Simulation summary

r2SCAN run on EuF4K [Pnma] finished: elongation of the equilibrium shape = 1.05, flatness of the equilibrium shape = 1.07, share of the equilibrium shape on its main form of face = 30 %, mean surface energy of the equilibrium shape = 0.52 J/m², formation energy of a 5 nm particle = -3.639 eV per atom, sphericity of the equilibrium shape = 0.93